O2 Si1, recoiling O atom, low-quartz structure, struck atom bound to 2 Si, 0 K box of 180 atoms, launched with 14.3 eV of kinetic energy ca. 3° off the [0001] direction and 68° off a direct hit on a bonded atom, O lying 3.0 Å ahead at a lateral offset of 1.2 Å, one simulation by RPBE on r2SCAN geometries (remark: not checked against measurements) -> highest potential energy of any trajectory frame, referenced to the ideal crystal 10.82 eV
Si in Fd-3m, no. 227, recoiling Si atom, PKA coordinated by 4 Si, 144-atom supercell, 0 K, recoil direction [-0.49 -1 -0.87], 56° from the direction to a bonded neighbor, impact parameter 1.4 Å with the Si atom 3.6 Å ahead, single trajectory, PKA energy 18.8 eV by RPBE on r2SCAN geometries (remark: not checked against measurements) -> highest potential energy of any trajectory frame, referenced to the ideal crystal 13.21 eV
Al2 O3, recoiling O atom, corundum phase, site bonded to 4 aluminum atoms, 190-atom box at 0 K, one simulation with 46.9 eV transferred to the atom, knock-on in the [0.96 -1 0.04 0.74] direction, 29° from head-on with a bonded neighbor, initial line of flight missing the oxygen atom 2.6 Å ahead by 0.8 Å by RPBE on r2SCAN geometries (remark: not checked against measurements) -> highest potential energy of any trajectory frame, referenced to the ideal crystal 33.32 eV
Si3N4, recoiling N atom, β-Si3N4 structure, on a threefold axis, bonded to 3 Si, 182-atom cell at 0 K, kicked about 3° off [11-20], 22° from pointing at a bonded neighbour, on a line that passes 0.2 Å from the N atom 4.8 Å ahead, one trajectory after a recoil of 32.6 eV by r2SCAN molecular dynamics -> E_pot(t = 2.66 fs) − E_pot(perfect crystal) 8.73 eV, E_pot(t = 3.75 fs) − E_pot(perfect crystal) 16.41 eV, E_pot(t = 5.65 fs) − E_pot(perfect crystal) 14.75 eV, E_pot(t = 8.23 fs) − E_pot(perfect crystal) 8.01 eV, E_pot(t = 11.82 fs) − E_pot(perfect crystal) 12.64 eV, E_pot(t = 18.07 fs) − E_pot(perfect crystal) 13.16 eV
Hf1 O2, recoiling O atom, monoclinic baddeleyite structure, axes a < b < c, β = 99°, bonded to 4 Hf, 192-atom cell at 0 K, kicked along [-1 0.34 0.28], 20° from pointing at a bonded neighbour, on a line that passes 0.7 Å from the Hf atom 2.0 Å ahead, one trajectory after a recoil of 29.7 eV by r2SCAN molecular dynamics (remark: the pseudopotentials are a few % off in the closest collision) -> E_pot(t = 28.26 fs) − E_pot(perfect crystal) 12.19 eV, E_pot(t = 42.46 fs) − E_pot(perfect crystal) 16.88 eV, E_pot(t = 61.99 fs) − E_pot(perfect crystal) 18.01 eV, E_pot(t = 92.83 fs) − E_pot(perfect crystal) 18.09 eV, E_pot(t = 140.58 fs) − E_pot(perfect crystal) 17.66 eV, E_pot(t = 210.61 fs) − E_pot(perfect crystal) 16.63 eV
AlN in P63mc, recoiling N atom, wurtzite structure, bonded to 4 Al, 192-atom cell at 0 K, kicked about 3° off the line of one of its bonds, towards that neighbour, 3° from pointing at a bonded neighbour, 71° from the c axis, on a line that passes 0.1 Å from the Al atom 1.9 Å ahead, one trajectory after a recoil of 39.1 eV by r2SCAN molecular dynamics -> E_pot(t = 293.92 fs) − E_pot(perfect crystal) 18.60 eV
Mg1 O1 in Fm-3m, no. 225, recoiling O atom, individual trajectory, 184-atom cell, T = 0 K, struck atom bound to 6 Mg atoms and given 106 eV of kinetic energy, directed about 3° from [100] and 3° from the direction of a bonding partner, Mg atom 2.1 Å forward along the recoil axis at a lateral offset of 0.1 Å by r2SCAN molecular dynamics -> E_pot(t = 27.57 fs) − E_pot(perfect crystal) 56.61 eV, E_pot(t = 42.14 fs) − E_pot(perfect crystal) 57.38 eV, E_pot(t = 62.02 fs) − E_pot(perfect crystal) 55.58 eV, E_pot(t = 93.27 fs) − E_pot(perfect crystal) 44.61 eV, E_pot(t = 138.42 fs) − E_pot(perfect crystal) 39.25 eV, E_pot(t = 209.94 fs) − E_pot(perfect crystal) 32.36 eV
ordered Si₀.₅Ge₀.₅ in F-43m, no. 216, recoiling Si atom, individual trajectory, 144-atom cell, T = 0 K, struck atom bound to 4 Ge atoms and given 9.95 eV of kinetic energy, directed about 3° from [-1-1-1] and 68° from the direction of a bonding partner, Ge atom 4.1 Å forward along the recoil axis at a lateral offset of 2.1 Å by RPBE on r2SCAN geometries (remark: not checked against measurements) -> highest potential energy of any trajectory frame, referenced to the ideal crystal 7.01 eV
C1 Si1 in P6₃mc, no. 186, recoiling C atom, 4H polytype, PKA on one of the inequivalent sites with 4 Si nearest neighbors, 192-atom supercell at 0 K, recoil toward a bonded neighbor about 3° off that bond axis, 3° from the closest bond direction, 68° from the c axis, impact parameter 0.1 Å with the Si atom 1.9 Å ahead, single trajectory at a PKA energy of 42.8 eV by HSE06 on r2SCAN geometries (remark: not checked against measurements) -> highest potential energy of any trajectory frame, referenced to the ideal crystal 34.84 eV
Ge in Fd-3m, no. 227, recoiling Ge atom, individual trajectory, 144-atom cell, T = 0 K, struck atom bound to 4 Ge atoms and given 32.6 eV of kinetic energy, directed about 3° from [110] and 37° from the direction of a bonding partner, Ge atom 4.0 Å forward along the recoil axis at a lateral offset of 0.2 Å by RPBE on r2SCAN geometries (remark: not checked against measurements) -> highest potential energy of any trajectory frame, referenced to the ideal crystal 20.32 eV
N2 O1 Si2, recoiling O atom, sinoite lattice with c < b < a, 2-fold Si-coordinated site, cell size 200 atoms, temperature 0 K, knock-on direction ca. 3° off [0-10], 100° off the vector to a bonded neighbour, one simulation with 13.1 eV transferred to the struck atom by r2SCAN molecular dynamics -> E_pot(t = 2.68 fs) − E_pot(perfect crystal) 0.51 eV, E_pot(t = 4.48 fs) − E_pot(perfect crystal) 1.40 eV, E_pot(t = 6.29 fs) − E_pot(perfect crystal) 2.58 eV, E_pot(t = 8.17 fs) − E_pot(perfect crystal) 3.90 eV, E_pot(t = 12.26 fs) − E_pot(perfect crystal) 6.33 eV, E_pot(t = 18.45 fs) − E_pot(perfect crystal) 8.74 eV
S2 W1, recoiling S atom, 2H polytype, bonded to 3 W, 150-atom cell at 0 K, at r2SCAN+rVV10's lattice, kicked about 3° off the line of one of its bonds, towards that neighbour, 3° from pointing at a bonded neighbour, 47° from the c axis, on a line that passes 0.1 Å from the W atom 2.4 Å ahead, one trajectory after a recoil of 17.2 eV by r2SCAN molecular dynamics -> E_pot(t = 445.18 fs) − E_pot(perfect crystal) 11.27 eV, E_pot(t = 662.82 fs) − E_pot(perfect crystal) 10.24 eV, E_pot(t = 991.93 fs) − E_pot(perfect crystal) 9.10 eV
GaAs in F-43m, recoiling As atom, bonded to 4 Ga, 144-atom cell at 0 K, kicked about 3° off [111], 68° from pointing at a bonded neighbour, on a line that passes 2.1 Å from the Ga atom 4.2 Å ahead, one trajectory after a recoil of 11.9 eV by RPBE on r2SCAN geometries (remark: not checked against measurements) -> highest potential energy of any trajectory frame, referenced to the ideal crystal 9.19 eV